(0 0 1) rock-salt hafnium nitride surface, 15.9 Å thick / AM05 / work function φ: 2.00 eV [experimental value: HfN (Fm-3m): work function 3.7 eV]
Mg2In3AlO8 (space group R-3m) / DFT-PBEsol / average volume per atom: 12.0 A^3/atom
Au$_4$Al (space group R$\bar{3}$m, no. 166) / DFT-PBEsol / a-axis lattice constant: 2.965 Å / c: 32.94 Å / density: 16.19 g/cm³ / average distance from each atom to its closest neighbor: 2.724 Å / shortest interatomic distance d$_{min}$: 2.625 Å [experimental value: Au4Al (cubic, P4132): density 16.2 g/cm³]
Sc$_3$Ga$_2$AlN$_6$ (space group Cm, no. 8), C-for-N substitution (C$_{\mathrm{N}}$) (site 4 of 6), 1/18 substitution / DFT (LDA) / net spin magnetization integrated over the cell: 0.933 μB / largest on-site spin moment: 0.352 μB
(1 0 0) diplatinum silicide surface (space group I4/mmm, no. 139), 4.0 Å thick / DFT-PBE / work function φ: 5.36 eV [experimental value: Pt2Si (I4/mmm): work function 5.6 eV]
(11$\bar{2}$0) alpha-manganese telluride surface, 6.3 Å thick / DFT (LDA) (remark: not the ground state) / work function φ: 4.80 eV [experimental value: MnTe (P63/mmc): work function 5.14 eV (film, UPS)]
(1 0 0) IrPtSi$_2$ surface (space group Pmn2$_1$, no. 31), 3.5 Å thick / rev-vdW-DF2 / surface formation energy: 1.72 J m⁻²
ThAl$_2$Pt (space group Cmcm, no. 63) / MACE-MPA-0 (machine-learned potential) / heat of formation: -0.83 eV atom⁻¹